SevenNet-l3i5 (machine-learned potential) run on Pt2Ca5 (C2/c) finished: formation energy = -0.71 eV per atom
SevenNet-0+D3(BJ) (machine-learned potential) run on PbHfSr2O6 (P21/c) finished: formation energy = -2.69 eV per atom